First-principles data

Q: What does DFT-r2SCAN give for Cu₃Au₂Sn (C2/m)?
A: The lowest zone-centre optic mode frequency (negative when imaginary) is 68.47 cm-1.

Q: What does PET-OMAD-S (machine-learned potential) give for MoNi5 (Cmmm) (at 8 GPa)?
A: The atomic volume is 11 Å³/atom.

Q: What does DFT-r2SCAN give for Zn2HgAsI3 (Pm) (remark: without LO-TO splitting)?
A: The highest-frequency Γ mode without LO–TO splitting is 256 cm-1.

Task: estimate the RPA@r2SCAN result for Al₂InGa (P4/mmm).
Answer: E_form 0.1 eV atom⁻¹

Task: estimate the DFT-PBEsol result for InGaAsSb (Pmm2) (-3% uniaxial strain along [100]).
Answer: atomic volume 28 Å³/atom

Task: estimate the DFT-PBEsol result for Hg₃ZnTe₄ (Amm2).
Answer: atomic volume 33 Å³/atom

Q: What does DFT-r2SCAN give for SrPt₃P (P4mm)?
A: The E_form is -0.9 eV atom⁻¹.

Q: What does rVV10 give for InSnTe (R-3m) (remark: doubtful: the gap is so narrow that the bands may be crossed or inverted)?
A: The theoretical smallest valence-to-conduction band gap at the same k-point is 0.033 eV.